According to PBEsol on HSE06 geometries, Li on Al's site next to Li on Al's site in wurtzite AlN (P63mc) (charge -1, spin 1/2, about C1 symmetry, nucleus: Al with 4 N at 1.85 to 1.95 Å, 1.95 Å from the atom with the most spin) (remark: the ground state is unsure) has an e²qQ/h of ²⁷Al of 11.0 MHz and a Voronoi atomic spin population ρ of 0.005 electrons.

According to PBEsol on HSE06 geometries, C on Al's site next to a vacancy of Al in alpha-Al2O3 (R-3c) (charge +2, spin 2, about C1 symmetry, nucleus: Al with 6 O at 1.83 to 2.01 Å, 1.86 Å from the atom with the most spin) (remark: the ground state is unsure) has an e²qQ/h of ²⁷Al of -2.75 MHz and a Voronoi atomic spin population ρ of -0.004 electrons.